Calculated properties

According to r²SCAN-L, C$_3$Ge$_3$Si$_4$ (No. 8) (+1.5% biaxial strain in the (100) plane) has a density of states within about 0.2 eV of the Fermi level of 0.081 states/eV per atom.

According to r2SCAN meta-GGA, Co$_2$NiTa (No. 119) (+1.5% shear strain between [100] and [001]) has a calculated band gap of 0.00 eV.

According to r2SCAN meta-GGA, PbBe2ZnSe4 (Pm) has an electron effective mass of 0.50 m_e.

According to MACE-MPA-0 (machine-learned potential), Au$_3$PdZr$_2$ (No. 99) has a formation energy of -0.67 eV/atom.

At the r2SCAN meta-GGA level, Mg$_2$Se$_5$SnZn$_2$ (No. 107) shows a density of 5.373 g/cm³, a mean distance to the nearest neighbour of 2.652 Å, a lattice constant a of 3.921 Å, a lattice constant c of 27.87 Å and a mean distance from the Zn site to its 6 nearest neighbours of 2.774 Å.

At the HSE06+D3 level, AlGaSe$_2$ (No. 187) (-2% biaxial strain in the (0001) plane) shows a volume of 24.5 Å³/atom.

At the HSE06 hybrid DFT level, wolframite-type MnMoO$_4$ (No. 13) (-2.25% biaxial strain in the (001) plane, other dimensions held) shows a magnetic moment of 0.83 μB/atom.

According to MACE-MPA-0 (machine-learned potential), AuNiPd$_4$Sn$_2$ (No. 38) has a volume of 16.5 Å³/atom.

According to HSE06 hybrid DFT, CoFeMn (No. 62) has a density of states within about 0.4 eV of the Fermi level of 0.622 states/eV per atom.

According to r²SCAN+rVV10, F$_3$Ge$_3$O$_4$P (No. 146) has a volume of 15.0 Å³/atom.

According to DFT (PBEsol), FeHfPd$_6$ (No. 123) (-2.4% biaxial strain in the (001) plane) has a lattice constant a of 3.802 Å, a lattice constant c of 7.992 Å, a density of 12.54 g/cm³, a mean distance to the nearest neighbour of 2.689 Å, a shortest distance from Hf to its first shell of neighbours of 2.689 Å and a longest distance from Hf to its first shell of neighbours of 2.792 Å.

According to MACE-MPA-0 (machine-learned potential), As$_4$B$_2$In$_3$Sb (No. 44) has a volume of 23.6 Å³/atom.